Calculated properties

PdIn (Pm-3m), +2% biaxial strain in the (111) plane, other dimensions held / DFT (r2SCAN) / DOS near EF (about ±0.2 eV): 0.335 states/eV per atom / average Fermi velocity: 10.55 10⁵ m/s / E(ε) − E(0): 11.62 meV per atom / half-trace of the in-plane stress tensor (compression negative): 5.199 GPa
NbAuLi (Cmme), at a pressure of 6 GPa / DFT (PBEsol) / DOS near EF (about ±0.2 eV): 0.495 states/eV per atom